Compound & Case & Functional & Remark & Result \\
\hline
an isolated pair of neutral Ar and Cs atoms & lowest electronic state found, classical scattering by the repulsive part of the potential, by centre-of-mass energy & scalar-relativistic ωB97M-V & not checked against measurements & momentum-transfer cross section (at 100 eV) 5.30 Å²; momentum-transfer cross section (at 300 eV) 3.02 Å²; momentum-transfer cross section (at 1000 eV) 1.45 Å²; momentum-transfer cross section (at 3000 eV) 0.701 Å² \\
neutral S atom interacting with a neutral Ba atom in vacuum & vs. E$_{cm}$, classical scattering on the repulsive part of V(r), lowest state found & scalar-relativistic MP2 & not checked against measurements & momentum-transfer cross section (at 100 eV) 4.81 Å²; momentum-transfer cross section (at 300 eV) 2.84 Å²; momentum-transfer cross section (at 1000 eV) 1.38 Å² \\